crystal	space group	case	theory	formation energy from the elements [eV/atom]	measured
ZrSi	P21/c	no spin	r²SCAN	-0.66	ZrSi (phase not stated): formation enthalpy -155 kJ/mol (298 K)
Ga2GeO5	P-6	-	r²SCAN	-1.92	-
Ga2Ir5La2	R-3m	-	r²SCAN	-0.76	-
Ti2CeLaBa2N6	P2_1	-	r²SCAN	-1.58	-
gallium orthovanadate	C222_1	-	r²SCAN+U	-2.22	-
Ti3KSi3As3	Fmmm	-	r²SCAN	-0.63	-
Al16Ag15SbTe8S24	P1	nonmagnetic calculation	r²SCANh	-0.78	-
Ti5Ge4	Pnma	-	r²SCAN	-0.74	-
Tm2TeO6	P321	-	r²SCAN	-2.84	-
IrSr3O6	R-3c	-	r²SCAN	-2.29	-
Au3Mg4Rb3Sb2O12	C2/m	-	r²SCAN	-1.78	-
Mo13Sb2	I4/mmm	-	r²SCAN	0.03	-
Sn2Ba3O7	I4/mmm	-	HSE	-2.34	-
Th3CeO8	C2/m	-	r²SCAN	-4.07	-
Hf5N4Te4	P2/m	-	GGA-PBEsol	-1.28	-
Ba4Ti2O7(O2)	Pmma	-	r²SCAN+rVV10	-3.13	-
AgUO5B	Pbcm	-	r²SCAN	-2.49	-
NiGeSi2P4	I-4	-	HSE	-0.26	-
Sn3CoFe2	Cmmm	-	r²SCAN	0.09	-
Ni25RhPt5AuGe30BAs	Pm	-	r²SCAN	-0.27	-
CdZnTe2	I-42d	-	r²SCAN	-0.56	-
VZrGe	I4/mmm	-	r²SCAN	-0.76	-
Bi11CmGe12Te36	P321	-	r²SCAN+rVV10	-0.24	-
Zr12Mg3O2	P-3c1	-	r²SCAN	-0.65	-